Simulation summary

Within ωB97M-V//ωB97X-D3(BJ), the reactant complex of the gas-phase reaction Ru(chd)(CO)2 + Si(OH)(OSiH3)3 → RuH(OSi(OSiH3)3)(chd)(CO)2 (singlet; second reactant: a molecular model of a lone silanol; surface modeled: silica; chd: 1,3-cyclohexadiene) (remark: not checked against measurements) is found to have an enthalpy at 298 K relative to the separated reactants of -132.8 kJ/mol.